Simulation summary

According to PBEsol, LaYAgCu (P4mm) has a DOS near E<sub>F</sub> (about ±0.4 eV) of 0.911 states/eV per atom.

According to PBEsol, aluminum on the nickel site (8-fold site) in hexagonal Ni<sub>5</sub>Si<sub>3</sub> (#193) (sublattice concentration 1/20) has a DOS near E<sub>F</sub> (about ±0.4 eV) of 0.352 states/eV per atom.

According to mBEEF, orthorhombic Ru<sub>2</sub>CaSiP (#42) has a DOS near E<sub>F</sub> (about ±0.4 eV) of 0.423 states/eV per atom.

At the PBEsol level, aluminum on the zinc site in rhombohedral ZnCa (#166) (sublattice concentration 1/14) shows a DOS near E<sub>F</sub> (about ±0.4 eV) of 0.740 states/eV per atom.